Calculated properties

Compound & Symmetry & Case & Functional & Remark & Result \\
\hline
A15 vanadium-gallium & Pm$\bar{3}$n, no. 223 & in the unit cell of V$_3$Al & HSE06 & - & electronic density of states near the Fermi level (within about 0.2 eV) 0.610 states/eV per atom; spin polarization near the Fermi level -66.82 % \\
NbPt & Amm2 & - & HSE06 & - & electronic density of states near the Fermi level (within about 0.2 eV) 0.572 states/eV per atom \\
CoB (cobalt monoboride) & P6$_3$/mmc, no. 194 & - & WC & - & electronic density of states near the Fermi level (within about 0.2 eV) 0.195 states/eV per atom; mean Fermi velocity ⟨v$_F$⟩ 5.340 10⁵ m/s \\
HfZr3CN3 & Pm-3m & - & LDA & - & electronic density of states near the Fermi level (within about 0.2 eV) 0.278 states/eV per atom; Hill-averaged shear modulus G$_H$ 177.9 GPa; Hill-averaged Young's modulus 440.7 GPa; C$_{11}$ 616.3 GPa; C$_{12}$ 113.3 GPa; C$_{44}$ 140.7 GPa \\
YTiSi & P4/nmm & - & PBEsol & - & electronic density of states near the Fermi level (within about 0.2 eV) 1.096 states/eV per atom; direction-averaged Drude plasma frequency 2.549 eV; basal-plane Drude plasma energy ħω_p 2.815 eV; bare c-axis plasma frequency ω$_p$,c 1.910 eV; orientation-averaged ρλ product 17.76 10⁻¹⁶ Ω m²; ρλ figure of merit for basal-plane transport 14.78 10⁻¹⁶ Ω m² \\
CaMg$_2$Cu$_2$ & I4/mmm, no. 139 & - & MS1 & - & electronic density of states near the Fermi level (within about 0.2 eV) 0.446 states/eV per atom \\
BaMnSb & P4/nmm & - & optB88-vdW & not the ground state & electronic density of states near the Fermi level (within about 0.2 eV) 0.815 states/eV per atom; spin polarization near the Fermi level -90.18 %; maximum local spin moment 3.934 Bohr magnetons \\
Si$_7$C & P$\bar{4}$m2, no. 115 & - & LDA (VWN) & - & electronic density of states near the Fermi level (within about 0.2 eV) 0.046 states/eV per atom \\
HfIr$_2$Zn & P4/mmm, no. 123 & - & PBEsol & - & electronic density of states near the Fermi level (within about 0.2 eV) 0.196 states/eV per atom; mean Fermi velocity ⟨v$_F$⟩ 5.970 10⁵ m/s; Hill-averaged shear modulus G$_H$ 91.22 GPa; Hill-averaged Young's modulus 242.1 GPa; C$_{11}$ 320.0 GPa; C$_{12}$ 169.2 GPa \\
CaNiC$_2$ & Amm2, no. 38 & - & SG4 & - & electronic density of states near the Fermi level (within about 0.2 eV) 0.178 states/eV per atom; mean Fermi velocity ⟨v$_F$⟩ 2.061 10⁵ m/s \\
CaZnGa$_2$Al & I$\bar{4}$m2, no. 119 & (001) in-plane biaxial strain of +1.5% & HSE06 & - & electronic density of states near the Fermi level (within about 0.2 eV) 0.185 states/eV per atom; total energy per atom referenced to zero strain 3.949 meV per atom; mean in-plane normal stress in the tension-positive convention 2.029 GPa \\
NiB$_4$ & R$\bar{3}$m, no. 166 & - & optB88-vdW & - & electronic density of states near the Fermi level (within about 0.2 eV) 0.173 states/eV per atom \\